| crystal | space group | system | theory | remark | result | experiment |
|---|---|---|---|---|---|---|
| orthorhombic Bi$_2$S$_3$ | - | - | rev-vdW-DF2 | - | mass density 6.32 g/cc | density 6.643 g/cm³ (bismuthinite, native mineral, specific gravity) |
| MnSiF$_6$ | R$\bar{3}$ | - | r2SCAN+U | - | modulus of rigidity 29 GPa; E-modulus 63 GPa | - |
| Cu$_3$NbO$_4$ | I$\bar{4}$2m | (101) slab | r2SCAN meta-GGA | perhaps lowered by a distortion | surface energy σ 0.31 J m⁻² | - |
| SrNi$_2$(AsO$_4$)$_2$ | R$\bar{3}$ | - | r2SCAN+U | - | magnetic moment 0.00 μB/atom | - |